formula & space group & theory & result \\
\hline
MnAgAuGa & P4̄m2 & r²SCAN & maximum sphere-projected spin moment 4.17 μB \\
Y₄P₂Te & R3̄m & r²SCAN+rVV10 & shear modulus 39.3 GPa; tensile modulus 98.7 GPa; Poisson's coefficient ν 0.26; volumetric mass density 4.86 g/cc; bulk modulus 67.6 GPa; universal anisotropy index (5G_V/GR + KV/KR − 6) 0.67 \\
Sc₃Cu₄ & I4/mmm & r²SCAN & Bader volume averaged over Sc sites 13.0 Å3; Bader volume averaged over Cu sites 18.4 Å3 \\
Ni₂RhZn₆ & P3̄m1 & r²SCAN & nearest-neighbour Rh–Zn distance 2.49 Å; nearest-neighbour Ni–Zn distance 2.50 Å \\
RbNaMnI4 & P21/m & r²SCAN+U+rVV10 & net magnetization 0.0 μB per atom \\
YAg₂ & Imma & r²SCAN & bare conduction-electron plasma energy Ep 4.32 eV; minimum unscreened plasma energy over polarizations 3.50 eV; ħω of the lowest plasmon 10.04 eV; −ε1/ε2 at 633 nm 1.3; solar energy absorption of an opaque layer 31 %; T_vis of a 10 nm film 44 % \\
Pt₂Zn₄GaAl & P6̄m2 & r²SCAN & bare plasma frequency ωpl 5.96 eV; RMS Fermi velocity 10.1 ×10⁵ m/s; ρ0λ product 14.5 ×10⁻¹⁶ Ω m²; min. plasma freq. 4.15 eV; maximum plasma frequency 6.69 eV; best-axis ρλ 12.0 ×10⁻¹⁶ Ω m² \\
Ca3TaO6 & R-3 & r²SCAN & density of states at the Fermi level 0.75 per eV per atom \\
C14H18Br2HgN2 & P-1 & r²SCAN+rVV10 shifted to the HSE06 gap & optical absorption edge at 1 μm⁻¹ (direct transitions only) 4.61 eV; theoretical absorption threshold measured from the band-gap energy 0.00 eV; optical absorption edge at 10 μm⁻¹ (direct transitions only) 5.01 eV; direct contribution to the absorption coefficient at 589 nm 0.00 per μm; theoretical maximum power conversion efficiency of a 0.5 μm thick solar cell from direct absorption 0.0 % \\
CaZrO₃ & R3̄c & r²SCAN & ΔE(VB1–VB2) 0.18 eV \\
LaAu₂ZnGa₂ & P3̄m1 & r²SCAN & ε″ (interband, 0.5 eV) 42; ε″ (interband, 0.75 eV) 52; ε″ (interband, 1 eV) 39; ε″ (interband, 1.25 eV) 26; ε″ (interband, 1.5 eV) 19; ε″ (interband, 2 eV) 17 \\
Nb₄NiRu₅ & C2/m & r²SCAN & (ρλ)_max (worst transport axis) 30.1 ×10⁻¹⁶ Ω m² \\
SrCo2B2 & I4/mmm & r²SCAN & density of states at the Fermi level 0.22 per eV per atom \\
SnP₇ & P2₁/c & r²SCAN & average electron effective mass 0.75 m₀ \\
RbRaBi & P6₃/mmc & r²SCAN+rVV10 & theoretical smallest valence-to-conduction band separation at the same k-point 0.23 eV; theoretical band gap with SOC 0.00 eV \\
ZnMnAs₂O₇ & P2₁/c & r²SCAN+U & mh* along b 2.8 m₀; m*h,a 8.8 m₀ \\
Sr₁₃Y₆F₄₃ & R3 & r²SCAN shifted to the HSE06 gap & n∞ 1.62; optical permittivity ε_opt 2.61; index of refraction n for 589 nm light 1.77; long-wavelength Δn 0.077; birefringence at a wavelength of 589 nm 0.228; optical absorption edge at 1 μm⁻¹ (direct transitions only) 2.00 eV \\
LaY₃Mg₂ & P4/mmm & r²SCAN & optical absorption per unit volume of a small spherical particle in water between 400 and 700 nm 19 μm²/μm³; optical absorption per unit volume of a small spherical particle in water between 700 and 1350 nm 6.3 μm²/μm³ \\
Ag6PtCl12 & R-3 & r²SCAN+rVV10 & heat of formation -0.7 eV/atom \\
Rb₂Sc₂As₂O & I4/mmm & r²SCAN+rVV10 shifted to the HSE06 gap & n∞ 2.93; optical permittivity ε_opt 8.61; index of refraction n for 589 nm light 3.16; long-wavelength Δn 0.355; birefringence at a wavelength of 589 nm 0.703; optical absorption edge at 1 μm⁻¹ (direct transitions only) 0.84 eV \\
RhPtAs & F4̄3m & r²SCAN & ⟨q_Bader⟩(Rh) 0.00 e; ⟨q_Bader⟩(Pt) -0.36 e; ⟨q_Bader⟩(As) 0.36 e \\
Ca₂Cu₄As₃P & P4̄m2 & r²SCAN & bare plasma frequency ωpl 4.46 eV; RMS Fermi velocity 6.31 ×10⁵ m/s; ρ0λ product 17.2 ×10⁻¹⁶ Ω m²; min. plasma freq. 2.17 eV; maximum plasma frequency 5.24 eV; best-axis ρλ 12.7 ×10⁻¹⁶ Ω m² \\
ZrRhZn & P-62m & r²SCAN & CIELAB lightness L* 76; CIELAB red-green coordinate a* -1; CIELAB b* -5; chroma (C*ab) 5 \\
K₃NaTh₂Se₆ & C2/m & r²SCAN+rVV10 & heat of formation -1.8 eV/atom \\